Computed values

clean Si(001)-(2×1) surface with rebonded SB step edges, reaction SiHCl3(g) → SiCl3* + H* (dissociative adsorption) at two neighbouring rebonded atoms at a step's foot (bare Si and bare Si), 4.73 nm² slab cell by transition-state theory on HSE06-D3(BJ)//r2SCAN+rVV10 (remark: r2SCAN+rVV10 missed its lab check on barriers; a structure isn't fully relaxed; the steps were kept buckled, though a level form with spins is lower in some methods) -> log10 of the surface reaction rate constant in s⁻¹, starting from the adsorbed state, at 1000 °C 11.7
amorphous SiO2 with 4.1 OH per nm², reaction O-SiHMe2* + H2O → O-SiMe2(OH)* + H2 (co-reactant's ligand exchange; following O-H* + SiH2Me2 → O-SiHMe2* + H2; the grafted Si is bonded to one O of the surface), 1.45 nm² cell by transition-state theory on rev-vdW-DF2//r2SCAN+rVV10 (remark: r2SCAN+rVV10 missed its lab check on barriers; one patch of a glass that a learned potential made) -> log10 of the surface reaction rate constant in s⁻¹, starting from the adsorbed state, at 300 °C 0.3, log10 of the surface reaction rate constant in s⁻¹, starting from the adsorbed state, at 400 °C 1.8
H-covered Si(001)-2×1, reaction SiHCl(g) + H* → SiH2Cl* (insertion in a surface bond) at a surface Ge atom next to Ge, 2.36 nm² cell by transition-state theory on ωB97M-V//r2SCAN+rVV10 with a CCSD(T) cluster correction (remark: not checked against measurements; a lower path may exist) -> log10 of the surface reaction rate constant in s⁻¹, starting from the adsorbed state, at 800 °C 12.2, log10 of the surface reaction rate constant in s⁻¹, starting from the adsorbed state, at 1000 °C 12.4